Simulation summary

Formula & Symmetry & System & Theory & Remark & Result \\
\hline
MgVH₄ & P4/mmm & - & r²SCAN & - & mean atomic volume 7.3 Å³/atom \\
Cu3Au-type NaPb₃ & - & - & r²SCAN & - & DOS(EF)/(mean DOS on the fuller side) 1.29; average electronic DOS on the fuller side of EF 0.48 per eV per atom \\
K₂ReI₆ & P4/mnc & - & r2SCAN+rVV10 & - & total magnetic moment per atom 0.00 μB/atom \\
CsTl₂Bi₃Te₆ & P3̄m1 & - & r2SCAN+rVV10 & - & mean atomic volume 36.6 Å³/atom \\
CsCd₄S₄Br & P3m1 & - & HSE & - & computed Eg 2.40 eV \\
ordered BaTe₀.₅S₁.₅ & Pmc2₁ & - & r2SCAN+rVV10 & - & mean atomic volume 29.9 Å³/atom \\
MnSn₂F₆ & P2₁/c & element: Mn & PBEsol+U+V (U and V by linear response) & - & maximum atomic moment m_max within PBEsol+U+V 4.24 Bohr magnetons \\
Cs₂HgPtF₆ & Fm3̄m & - & r²SCAN & - & total magnetic moment per atom 0.00 μB/atom \\
NaHSe & Ama2 & - & r2SCAN+rVV10 & - & computed Eg 3.04 eV \\
Mn₅TiN₄ & P4/mmm & - & r²SCAN & - & ρ_calc 5.95 g cm⁻³; energy relative to the most stable decomposition products 12 meV/atom; cohesive energy 4.82 eV per atom; density of states at the Fermi level 0.37 per eV per atom \\
CsPtSn & F4̄3m & - & r²SCAN & - & computed Eg 0.71 eV \\
Li₂MgSiSe₄ & I4̄ & - & r2SCAN+rVV10 & - & mean atomic volume 23.4 Å³/atom \\
FeSbOF₅ & Imma & - & r2SCAN+U & - & total magnetic moment per atom 0.00 μB/atom \\
K2NiF4-type Ba₂ZrS₄ & - & - & r2SCAN+rVV10 & - & ρ_calc 4.23 g cm⁻³; energy relative to the most stable decomposition products -2 meV/atom; cohesive energy 5.50 eV per atom \\
cubic Na₃PSe₄ & - & - & HSE & - & computed Eg 2.01 eV \\
MgTi₂VPd₂ & P4/mmm & - & r²SCAN & - & mean atomic volume 15.6 Å³/atom \\
NaOCN & Pmn2₁ & - & r²SCAN & - & total magnetic moment per atom 0.00 μB/atom \\
ordered Ba₀.₂Sr₀.₈O & I4/mmm & - & r²SCAN & - & mean atomic volume 18.1 Å³/atom \\
MnSbO₄ & I4₁md & - & r2SCAN+U & the magnetic order is undecided & total magnetic moment per atom 0.67 μB/atom \\
AgHgAlI₆ & Fdd2 & - & HSE & - & computed smallest direct gap 2.77 eV \\
CoMoO(PO₄) & C2/c & element: Mo & PBEsol+U+V (U and V by linear response) & - & maximum atomic moment m_max within PBEsol+U+V 2.61 Bohr magnetons \\
TlAg2AsS4 & I-42m & - & r2SCAN+rVV10 & - & formation energy -0.22 eV per atom \\
NiMn₂FeO₆ & R3 & - & r²SCAN & - & ρ_calc 5.55 g cm⁻³; energy relative to the most stable decomposition products 25 meV/atom; cohesive energy 5.07 eV per atom; density of states at the Fermi level 0.53 per eV per atom \\
Cs₂MnI₄ & Pnma & - & r2SCAN+U+rVV10 & - & total magnetic moment per atom 0.00 μB/atom \\
Eu₂H₂O & P3̄m1 & - & r2SCAN+U & - & valence energy difference E(3+) − E(2+) 0.68 eV per ion; (V_divalent − V_trivalent)/V_divalent 15.8 % \\
YNbN2I2 & C2/m & - & HSE & - & computed smallest direct gap 2.72 eV \\
CdV₂O₄ & I4₁/a & - & r2SCAN+U & - & formation energy -2.20 eV per atom \\
MnFe₂GaN₄ & I4̄2m & - & r²SCAN & - & ρ_calc 5.43 g cm⁻³; energy relative to the most stable decomposition products 109 meV/atom; cohesive energy 4.60 eV per atom; density of states at the Fermi level 0.20 per eV per atom \\
La₅PtSi₄ & Cmcm & - & r²SCAN & - & total magnetic moment per atom 0.04 μB/atom \\
KNi₂P₂ & I4/mmm & - & r2SCAN+rVV10 & - & mean atomic volume 18.1 Å³/atom \\
Heusler Fe₂VSi & - & - & r²SCAN & - & formation energy -0.36 eV per atom \\
α-quartz BeF2 & P3121 & (10-10) surface & r²SCAN & - & surface formation energy 0.92 J/m2 \\